Q: What does CCSD(T)//ωB97X-D3(BJ) give for the gas-phase ion-pair formation e⁻ + SnMe(OMe) → Sn(OMe)⁺ + CH3⁻ + e⁻ (remark: not checked against measurements)?
A: The thermochemical threshold energy at 0 K is 8.85 eV.

Task: estimate the LAK + Boltzmann transport result for Ni-terminated fluorite NiSi2(100) with a flat, clean surface (primitive surface unit cell) (remark: the same calculation in r2SCAN missed its lab check on pure metals).
Answer: diffuseness 1 - p of electron scattering (share of drift momentum lost, 0 if specular) 0.105, added resistivity times thickness per surface of a thick film 2.22 μΩ cm nm, diffuseness 1 - p of electron scattering (share of drift momentum lost, 0 if specular) (before relaxation) 0.225 and added resistivity times thickness per surface of a thick film (if it were fully diffuse) 21.13 μΩ cm nm

Q: What does r2SCAN give for HfO2:Be (Pca2₁, 3.12% cation-site substitution, 1.56% of O sites vacant for charge balance) (Hf31BeO63 SQS (one configuration), (111) film, in-plane strain 0% biaxial, single domain, long axis labelled 1, polarization axis labelled 3 with its sense taken from the fluorite parent) (remark: not checked against measurements)?
A: The elastic constant C44 is 92 GPa, the elastic constant C55 is 83 GPa and the elastic constant C66 is 124 GPa.

Q: What does r2SCAN give for O_i defect in amorphous In-Ga-Zn oxide, cation ratio In:Ga:Zn = 1:1:2 (charge -2, as an oxide ion, with O bonded to Ga at 1.82 Å, Zn at 2.12 Å, In at 2.17 Å) (remark: a learned potential made the glass)?
A: The highest harmonic wavenumber of the defect's atoms, with the host held is 615 cm-1 and the Bader charge of that O is -1.30 e.

Q: What does r2SCAN give for polar orthorhombic (Pca21) HfO2 with Pb on 9.38% of the cation sites and compensating vacancies on 4.69% of the O sites (stress-free, one quasi-random Hf29Pb3O61 cell, single domain, axis 1 the long one and 3 along the polarization as counted from fluorite) (remark: not checked against measurements)?
A: The piezoelectric constant d33 is -1.6 pm/V, the piezoelectric constant d31 is -6.2 pm/V, the piezoelectric constant d32 is -4.2 pm/V, the piezoelectric constant d15 is -6.5 pm/V, the piezoelectric constant d24 is 5.6 pm/V and the piezoelectric constant d33,f of a clamped film (along c) is -4.30 pm/V.

Q: What does rev-vdW-DF2 give for Al(CH3CH(CH3)O) adsorbed on Al-terminated γ-TiAl(110)?
A: The net Bader charge on the adsorbate is -0.20 e, the work function change on adsorption (one adsorbate per 1.37 nm²) is -0.20 eV and the highest harmonic wavenumber of the adsorbate is 3018 cm-1.

Task: estimate the r2SCAN result for one N atom replacing one O atom in amorphous Ga-Zn oxide (Ga:Zn atomic ratio 2:1) (O position with first-shell Ga at 1.86, 1.92, 2.02 Å in the undefected host, EF at the CB minimum, (1/2)N2 and (1/2)O2 as energy references) (remark: a learned potential made the glass; not checked against measurements, and a related check on crystals missed; one site in one model).
Answer: formation energy (charge -1) 3.45 eV

Task: estimate the r2SCAN-D4//ωB97X-D3(BJ) result for gas-phase CH3CH2I activation by RhCl(PF3)2 through oxidative addition to yield Rh(C2H5)ClI(PF3)2 (remark: the same calculation in ωB97M-V missed its lab check on activation energies; backside and radical paths weren't searched).
Answer: activation enthalpy at 298 K (from separated reactants, singlet path) -20.4 kJ/mol